DFT results

According to r2SCAN+rVV10, polar orthorhombic (Pca21) HfO2 ((111) film at -1% biaxial strain, uniform polarization reversal with oxygen crossing the cation planes, through Pbcm) has a volume per cation site (TS) of 32.12 Å^3 and a computed bandgap energy (at the transition state) of 4.93 eV.
According to r2SCAN+rVV10, non-polar orthorhombic (Pbcn) HfO2 with Si on 6.25% of the cation sites (clamped to the polar phase's (001) plane at +3% biaxial strain, in its own lowest orientation, one quasi-random Hf30Si2O64 cell) has a volume per cation site of 34.36 Å^3 and a σ∥ (mean in-plane stress, tensile positive) of 1.4 GPa.
At the r2SCAN+rVV10 level, antipolar orthorhombic (Pbca) Hf0.5Zr0.5O2 doped with 12.5 cat.% Si (stress-free, one quasi-random Hf14Zr14Si4O64 cell) shows a volume per cation site of 32.92 Å^3.
According to r2SCAN+rVV10, tetragonal (P42/nmc) ZrO2:Nb,N with Nb at a cation-site fraction of 6.25% and N at an anion-site fraction of 3.12% (stress-free, one quasi-random Zr30Nb2O62N2 cell) has a volume per cation site of 33.60 Å^3.
At the r2SCAN+rVV10 level, wurtzite AlN with In on 25% of the cation sites (stress-free, one quasi-random Al36In12N48 cell, lowest unconstrained path found for polarization reversal in 48 formula units) shows a volume per cation site (TS) of 23.39 Å^3, a c/a (TS) of 1.614 and a computed bandgap energy (at the transition state) of 2.62 eV.
At the r2SCAN+rVV10 level, Ba-doped tetragonal (P42/nmc) Hf0.25Zr0.75O2 with Ba on 6.25% of cation sites and compensating vacancies on 3.12% of O sites (stress-free, one quasi-random Zr23Hf7Ba2O62 cell) (remark: the tetragonal cell is distorted, and is tetragonal only on average) shows a volume per cation site of 34.22 Å^3.
At the r2SCAN+rVV10 level, rs-Al0.75Sc0.25N with 18.8% Zr and 6.25% charge-compensating vacancies on the cation sites (stress-free, one quasi-random Al24Sc12Zr9N48 cell) shows a volume per cation site of 19.99 Å^3.
At the r2SCAN+rVV10 level, rocksalt-structured AlN with substitutional Yb at a cation fraction of 25% (stress-free, one quasi-random Al36Yb12N48 cell) shows a volume per cation site of 19.55 Å^3.
At the r2SCAN+rVV10 level, wurtzite Al0.83Sc0.17N doped with 8.33% Y on the cation sites (stress-free, one quasi-random Al36Sc8Y4N48 cell, uniform polarization reversal through the layered hexagonal structure) shows a volume per cation site (TS) of 21.85 Å^3, a c/a (TS) of 1.271 and a computed bandgap energy (at the transition state) of 2.22 eV.
According to r2SCAN+rVV10, Hf0.5Zr0.5O2 (polar orthorhombic, Pca2_1) co-doped with La on 6.25% and Sc on 6.25% of cation sites, with charge-compensating vacancies on 3.12% of the O sublattice (stress-free, one quasi-random Hf14Zr14La2Sc2O62 cell) (remark: the polar phase is strongly distorted) has a volume per cation site of 34.10 Å^3 and an avg. polar displacement of anions vs. ideal fluorite lattice sites of 0.198 Å.
According to r2SCAN+rVV10, Ce-substituted Pca2₁ ZrO2, 9.38% of cation sites (stress-free, one quasi-random Zr29Ce3O64 cell, uniform polarization reversal with the polar and spacer layers swapping roles) has a volume per cation site (TS) of 34.63 Å^3 and a computed bandgap energy (at the transition state) of 2.50 eV.
According to r2SCAN+rVV10, ZrO2 (polar orthorhombic Pca2₁) doped with Y on 6.25% of the cation sublattice and charge-balanced by vacancies on 1.56% of O sites ((111) film at +2% biaxial strain, one quasi-random Zr30Y2O63 cell) has a volume per cation site of 34.99 Å^3, an avg. polar displacement of anions vs. ideal fluorite lattice sites of 0.239 Å and a σ∥ (mean in-plane stress, tensile positive) of 5.8 GPa.